| Crystal | Space group | Functional | Remark | RPBE electric double-layer capacitance [μF/cm²] | E_pzc from RPBE [V] |
|---|---|---|---|---|---|
| mitrofanovite Pt3Te4 | R-3m | RPBE | on (0001) | 14.0 | -0.35 |
| tetragonal CrPt2 | I4/mmm | RPBE | on (001) | 14.0 | 0.19 |
| orthorhombic PtGe2 | Pnnm | RPBE | on (101) | 14.0 | -0.33 |
| hexagonal ErMn6Sn6 | P6/mmm | RPBE | on (0001) | 16.6 | -0.30 |